Calculated properties

formula  space group  functional  result
Ca3Al5  P63/mmc  r²SCAN  colour CIELAB (L*) 80; colour CIELAB (a*) -2; colour CIELAB (b*) 0.00; colour CIELAB (C*) 2
NaCu2AuCl8  P2/m  r2SCAN+rVV10 shifted to the HSE06 gap  theoretical onset above band gap 0.08 eV; onset of direct absorption at 10 per μm 2.62 eV; direct absorption at 589 nm 0.00 per μm; efficiency of an ideal solar cell 0.5 μm thick by direct absorption 10.1 %
AgAu3In  P21/m  r²SCAN  mean interband ε2 from 800 to 2500 nm 48
Rb3AsSe16  Fd-3  HSE06  theoretical least direct gap 1.81 eV; theoretical band gap with spin-orbit coupling 1.76 eV